Computed values

Task: estimate the r2SCAN on HSE06 geometries result for B on Al's site next to S on N's site in wurtzite AlN (P63mc) (charge 0, spin 1/2, about Cs symmetry) (remark: this charge is never the stable one).
Answer: net spin on all the Al atoms 0.27 electrons, net spin on all the B atoms 0.48 electrons, net spin on all the N atoms 0.24 electrons and net spin on all the S atoms 0.01 electrons

Q: What does HSE06 give for a nearest-neighbor Mg$_\text{Al}$–Mg$_\text{Al}$ pair in θ-Al$_{2}$O$_{3}$ (charge +1, spin 3/2, on the Al site with 4 O at a mean 1.77 Å and the Al site with 6 O at a mean 1.93 Å, about C1 symmetry)?
A: The net spin on all the Al atoms is -0.04 electrons, the net spin on all the Mg atoms is -0.01 electrons and the net spin on all the O atoms is 3.06 electrons.